First-principles data

PET-MAD-S 1.6 (machine-learned potential) predicts that ScIn4AlN6 in Cm has a B0 of 145 GPa.
MEAM (force field) predicts that ZrGa2-type TiAl₂ (+2.4% [100] uniaxial strain) (remark: without LO-TO splitting) has a highest phonon wavenumber at q = 0 (without LO–TO splitting) of 371 cm⁻¹.
PBE+D3(BJ) predicts that NbW₃S₇Se in Pm has an a-axis length of 5.558 angstrom, a b lattice parameter of 3.206 angstrom, a cell parameter along the c axis of 12.06 angstrom, a theoretical density of 7.322 g/cm³, a mean nearest-neighbour distance of 2.422 angstrom and a lattice angle β of the conventional cell of 90.05 °.
PBE+D3(BJ) predicts that ordered Li₃SCl₀.₅I₀.₅ in P4/mmm (remark: doubtful) has an electron band mass of 0.37 m₀.